Q: What does DFT-LDA give for a neutral missing Mg atom (site 1 of 3) in orthorhombic ordered Mg<sub>0.875</sub>Zn<sub>0.125</sub>O (space group Cmmm, No. 65) (32-atom host supercell, chemical potentials taken from the elemental phases)?
A: The defect formation energy is 8.54 eV.

Q: What does DFT (PBEsol) give for a neutral Cl interstitial in orthorhombic CdCl<sub>4</sub>Na<sub>2</sub> (space group Pbam, No. 55) (28-atom host supercell, chemical potentials taken from the elemental phases)?
A: The defect formation energy is 1.19 eV.

Task: estimate the DFT (PBEsol) result for a neutral missing Zn atom in gahnite (zinc aluminate) (28-atom host supercell, chemical potentials taken from the elemental phases).
Answer: defect formation energy 6.50 eV

Task: estimate the DFT (r2SCAN) result for a neutral missing Si atom in rhombohedral Hf<sub>3</sub>N<sub>8</sub>Si<sub>3</sub> (space group R3, No. 146) (28-atom host supercell, chemical potentials taken from the elemental phases) (remark: doubtful: it includes the strain energy of another functional's geometry).
Answer: defect formation energy 7.94 eV

Q: What does vdW-DF-cx give for a neutral Zr vacancy in ZrAs2 (space group Pnma) (24-atom cell, Zr-rich) (remark: doubtful: it includes the strain energy of another functional's geometry)?
A: The defect formation energy is 4.23 eV.

Task: estimate the PET-OMat-S (machine-learned potential) result for a neutral Cu vacancy (site 4 of 4) in AgCu7O4 (space group C2/m) (36-atom cell, from the pure elements).
Answer: defect formation energy 0.57 eV

Task: estimate the DFT (PBEsol) result for a neutral missing Cu atom in orthorhombic CuNa<sub>3</sub>O<sub>2</sub> (space group Ibam, No. 72) (24-atom host supercell, chemical potentials taken from the elemental phases).
Answer: defect formation energy 1.54 eV

Task: estimate the DFT (PBEsol) result for a neutral In vacancy (site 3 of 4) in In4PAs3 (space group R3m) (32-atom cell, from the pure elements).
Answer: defect formation energy 3.75 eV

Q: What does DFT (r2SCAN) give for neutral H in an interstitial position in tetragonal Cr<sub>2</sub>Si<sub>2</sub>Th (space group I4/mmm, No. 139) (25-atom host supercell, chemical potentials taken from the elemental phases) (remark: doubtful: it includes the strain energy of another functional's geometry)?
A: The defect formation energy is 0.65 eV.

Q: What does DFT (PBE) give for neutral antisite Si on the Ti sublattice (site 2 of 2) in trigonal C<sub>2</sub>SiTi (space group P3m1, No. 156) (32-atom host supercell, chemical potentials taken from the elemental phases)?
A: The defect formation energy is 0.39 eV.

Q: What does DFT-LDA give for a neutral missing Cu atom in tetragonal Cu<sub>2</sub>Ge<sub>2</sub>Sr (space group I4/mmm, No. 139) (25-atom host supercell, chemical potentials taken from the elemental phases) (remark: doubtful: it includes the strain energy of another functional's geometry)?
A: The defect formation energy is 0.94 eV.

Task: estimate the PBE+D3(BJ) result for neutral antisite S on the Se sublattice in monoclinic Hf<sub>2</sub>S<sub>4</sub>Se<sub>2</sub>Zr (space group C2/m, No. 12) (27-atom host supercell, chemical potentials taken from the elemental phases).
Answer: defect formation energy -0.53 eV